First-principles data

With r2SCAN-D4/SMD//B3LYP-D4, we obtain for the transformation of Br$_2$ plus Te(GeH$_3$)(GeH$_2$OH) into TeBr(GeH$_3$) plus GeH$_2$Br(OH) under aqueous conditions (in pure water, 1 M undissociated molecules, continuum solvation only) (remark: checked against only a few measurements) a Gibbs energy of reaction at 25 °C of -149.0 kJ/mol.

Calculations on the transformation of HF plus GeHF$_2$(GeH$_3$) into GeHF$_3$ plus GeH$_4$ under aqueous conditions (in pure water, 1 M undissociated molecules, continuum solvation only) with DLPNO-CCSD(T)/CBS//B3LYP-D4 plus ωB97M-V/SMD solvation (remark: checked against only a few measurements; the continuum hydrates HF too weakly) yield a Gibbs energy of reaction at 25 °C of -22.1 kJ/mol.